Computed values

amorphous Ta60Ti40 oxide was studied in r2SCAN+rVV10 (remark: a learned potential made the glass), where its Cahill-Pohl minimum thermal conductivity at 300 K equals 0.91 W/(m K), its Cahill-Pohl minimum thermal conductivity at high temperature equals 1.0 W/(m K), its longitudinal speed of sound equals 4.75 km/s and its transverse speed of sound equals 2.54 km/s. amorphous P-doped Al2O3 (20 cation % P) was studied in r2SCAN+rVV10 (remark: a learned potential made the glass), where its Cahill-Pohl minimum thermal conductivity at 300 K equals 1.3 W/(m K), its Cahill-Pohl minimum thermal conductivity at high temperature equals 1.6 W/(m K), its longitudinal speed of sound equals 7.07 km/s and its transverse speed of sound equals 3.84 km/s. Within r2SCAN+rVV10, a-In-Sn-Si-O (cation ratio In:Sn:Si = 36:34:30) (remark: a learned potential made the glass) is found to have a Cahill-Pohl minimum thermal conductivity at 300 K of 0.92 W/(m K), a Cahill-Pohl minimum thermal conductivity at high temperature of 1.0 W/(m K), a longitudinal speed of sound of 5.03 km/s and a transverse speed of sound of 2.64 km/s. Within r2SCAN+rVV10, amorphous arsenic-selenium-sulfur (26 at.% As, 43 at.% Se and 31 at.% S) (remark: a learned potential made the glass; its conductivities tend to be high) is found to have a Cahill-Pohl minimum thermal conductivity at 300 K of 0.27 W/(m K), a Cahill-Pohl minimum thermal conductivity at high temperature of 0.27 W/(m K), a longitudinal speed of sound of 2.23 km/s and a transverse speed of sound of 1.18 km/s.